First-principles data

| Formula | Space group | System | Theory | Calculated band gap [eV] |
|---|---|---|---|---|
| Hf₃Si₂ | #127 | -1% biaxial strain in the (001) plane | DFT-LDA | 0.0 |